We ran r²SCAN on LiB2PO6 (C2/c) and found that its r2SCAN Eg w/o SOC is 7.65 eV. When CaPd4AuSn2 (No. 166) is calculated with r²SCAN, the mean Bader charge on calcium atoms is 1.34 e, the mean Bader charge on palladium atoms is -0.49 e, the mean Bader charge on gold atoms is -0.28 e and the mean Bader charge on tin atoms is 0.46 e. We ran r²SCAN on BaPdPtSn2 (No. 119) and found that its DOS at EF with SOC is 0.58 per eV per atom. When Sb3AsS6 (No. 36) is calculated with r2SCAN+rVV10, the As-site Vzz is -14.9 ×10²¹ V/m², the asymmetry parameter of the electric field gradient at As is 0.43, the absolute value of eQV_zz/h at the arsenic nucleus is 112 MHz and the As NQR frequency ν_NQR (highest line) is 57.8 MHz. We ran r2SCAN+rVV10 on Sc5SbTe5 (C2/m) and found that its C46 is -0.3 GPa. When ZrIrSn (No. 189) is calculated with r²SCAN, the ⟨V_Bader⟩(Zr) is 14.0 Å^3, the ⟨V_Bader⟩(Ir) is 24.6 Å^3 and the ⟨V_Bader⟩(Sn) is 19.2 Å^3. We ran r²SCAN on V4Ge2C (No. 55) and found that its nearest-neighbour bond length d(V–C) is 2.01 Å and its nearest-neighbour bond length d(V–Ge) is 2.51 Å. We ran r²SCAN on La3Pt2Al4 (No. 12) and found that its ⟨V_Bader⟩(La) is 24.2 Å^3, its ⟨V_Bader⟩(Pt) is 36.2 Å^3 and its ⟨V_Bader⟩(Al) is 17.1 Å^3. When POBr3 (No. 62) is calculated with r2SCAN with spin–orbit coupling, the valence-band spin-splitting energy is 0.00 meV, the valence-band spin-splitting coefficient α is 0.00 eV Å, the magnitude of the conduction-band spin splitting is 0.00 meV and the conduction-band spin-splitting coefficient α is 0.00 eV Å. We ran r²SCAN on RhCuAuIn (No. 47) and found that its ⟨V_Bader⟩(Rh) is 16.9 Å^3, its ⟨V_Bader⟩(Cu) is 12.0 Å^3, its ⟨V_Bader⟩(Au) is 19.1 Å^3 and its ⟨V_Bader⟩(In) is 14.5 Å^3. When Rb3Bi2Br3Cl6 (P321) is calculated with r2SCAN+rVV10, the cell volume per atom is 35 A^3/atom. When Y3Ag2Zn9 (No. 71) is calculated with r²SCAN, the ωp is 3.88 eV, the Fermi velocity vF (rms) is 4.98 ×10⁵ m/s, the product of electrical resistivity ρ and carrier mean free path λ is 18.2 ×10⁻¹⁶ Ω m², the minimum plasma frequency is 3.28 eV, the Drude plasma energy (maximum over directions) is 4.64 eV and the best-axis ρλ is 13.7 ×10⁻¹⁶ Ω m².